Simulation summary

adsorbate-free Mo(110), surface Mo atom (bonded to 10 Mo, and to C and In of the adsorbate; level with the adsorbate-free surface's top heavy atom) beside the adsorbed product of the step InMe3 → InMe2* + Me*, coverage 0.89 per nm² by PBEsol ΔSCF on r²SCAN+rVV10 geometries (remark: its lab check passed, but had no case like this; the product may have lower forms) -> Mo 3d5/2 BE (vs. EF, one-point calibration to experiment) 227.70 eV, ΔBE(Mo 3d5/2) vs. the substrate peak -0.19 eV